{"formula": "LaY2C3O9F3", "sg": "Amm2, No. 38", "xc": "PBEsol", "remark": "doubtful: the cell and its end members may not have kept one structure", "mixing enthalpy with respect to P-62m LaCO3F and P-62m YCO3F [meV/atom]": 7.812}